First-principles data

| crystal | symmetry | system | functional | result |
|---|---|---|---|---|
| AlGa2P2Sb | Cm | ε_biax = -1% in the (100) plane | PET-OMAD-S (machine-learned potential) | E_strain 1.995 meV per atom; average in-plane normal stress (+ tensile, − compressive) -1.423 GPa |
| CsHS | P21/m | +0.5% biaxial strain in the (010) plane | PBEsol | E_strain 0.086 meV per atom; average in-plane normal stress (+ tensile, − compressive) 0.101 GPa |
| NaYIn2Br6 | R3 | applied [0001]–[11-20] shear of +1.8% | PET-MAD-S 1.6 (machine-learned potential) | E_strain 0.268 meV per atom; tangential stress 0.139 GPa |
| BaCaNi | P21/m | -2% uniaxial strain along [100] | GAM | E_strain 1.106 meV per atom; uniaxial stress (+ tensile, − compressive) -0.416 GPa |
| Ag4Al3 | Immm | ε_biax = +2% in the (001) plane | PET-MAD-S 1.6 (machine-learned potential) | E_strain 4.316 meV per atom; average in-plane normal stress (+ tensile, − compressive) 2.113 GPa |
| Al2PAs | P-4m2 | -1.2% uniaxial strain along [001] | GFN1-xTB (tight binding) | E_strain 0.567 meV per atom; uniaxial stress (+ tensile, − compressive) -0.694 GPa |
| CsCl-type IrAl | - | ε_biax = +2.25% in the (110) plane | MACE-MPA-0 (machine-learned potential) | E_strain 17.12 meV per atom; average in-plane normal stress (+ tensile, − compressive) 8.402 GPa |
| zinc-blende BeSe | - | ε_biax = +1% in the (001) plane | PBEsol | E_strain 1.379 meV per atom; average in-plane normal stress (+ tensile, − compressive) 1.353 GPa |
| BeZn4S4Te | R3m | -2.4% uniaxial strain along [11-20] | PBEsol | E_strain 3.373 meV per atom; uniaxial stress (+ tensile, − compressive) -2.283 GPa |
| NaLuS2 | R-3m | -1.5% biaxial strain in the (0001) plane | PBEsol | E_strain 3.916 meV per atom; average in-plane normal stress (+ tensile, − compressive) -2.019 GPa |
| Ag2Cu2TiTe4 | I-42m | ε_biax = +1.5% in the (001) plane | r2SCAN+rVV10 | E_strain 2.242 meV per atom; average in-plane normal stress (+ tensile, − compressive) 0.906 GPa |
| Al4SiC4 | P63mc | -0.75% biaxial strain in the (0001) plane | PET-OMAD-S (machine-learned potential) | E_strain 1.808 meV per atom; average in-plane normal stress (+ tensile, − compressive) -3.496 GPa |